ZrPt2Se6 [C2/m], -2.4% biaxial strain in the (001) plane / rev-vdW-DF2 / V/N 22.1 Å3/atom
orthorhombic ZnGaFe [Pmmm] / rMS-RPBEl (remark: doubtful: it includes the strain energy of another functional's geometry) / enthalpy of formation -0.05 eV/atom
trigonal Zn4CdMgO6 [P3], +3% (0001) biaxial strain / GW (G0W0@r²SCAN) / theoretical Eg (direct) 2.495 eV
tetragonal bismuth ferrite [P4mm], uniaxial [100] strain of +3% / DSH (remark: doubtful: the step to a band edge, which was taken from another method's bands, may not hold here) / theoretical bandgap energy 3.35 eV
monoclinic Zn3Pt2Sr [C2/m] / PET-OMat-S (machine-learned potential) / polycrystalline shear modulus in the Voigt-Reuss-Hill approximation 17.46 GPa / Young's modulus (Voigt–Reuss–Hill average) 48.26 GPa / relative energy E_rel (reference: P6/mmm structure) 29.19 meV atom⁻¹ / Poisson's ratio (Hill) 0.382 / longitudinal sound speed in the polycrystalline material 3.146 km s⁻¹ / polycrystalline transverse sound velocity 1.376 km s⁻¹
palmierite-type Ba3Nb2O8 [R-3m] / rSCAN / conduction-band effective mass 0.45 m₀
BeCu3Te4 [P-43m] / SevenNet-0 (machine-learned potential) / polycrystalline shear modulus in the Voigt-Reuss-Hill approximation 3.32 GPa / Young's modulus (Voigt–Reuss–Hill average) 9.78 GPa / elastic stiffness coefficient c11 60.34 GPa / elastic stiffness coefficient c12 58.29 GPa / elastic stiffness coefficient c44 6.91 GPa / Poisson's ratio (Hill) 0.472
trigonal In2Au2Sb [P-3m1] / SevenNet-0 (machine-learned potential) / V/N 24.7 Å3/atom
tetragonal Ga3ZnCa [I-4m2] / DFT-r2SCAN / elastic stiffness coefficient c33 152.8 GPa / elastic stiffness coefficient c44 45.14 GPa / Poisson's ratio (Hill) 0.238 / longitudinal sound speed in the polycrystalline material 4.672 km s⁻¹ / polycrystalline transverse sound velocity 2.738 km s⁻¹ / ΘD (elastic) 338.3 K
YB6 [Pm-3m], +3% uniaxial strain along [111], other dimensions held / DFT-r2SCAN / mean nearest-neighbour (NN) spacing 1.841 Å / minimum distance from B to its nearest neighbors 1.647 Å / first-shell B bond distance (max.) 1.759 Å
tetragonal ZnHf [P4/nmm] / DFT-r2SCAN / V/N 18.0 Å3/atom
K4ThO4 [C2/m] / mBEEF (remark: doubtful) / orientationally averaged effective hole mass (harmonic average) 3.484 m₀